Calculated properties

At the r2SCAN level, a L12-ordered CrPt3(3 1 1) slab (3.5 Å slab) shows a calculated bandgap of 0.00 eV. According to HISS, a Sc3HfSn2C2(11-20) slab [#156] (6.7 Å slab) has a calculated bandgap of 0.00 eV.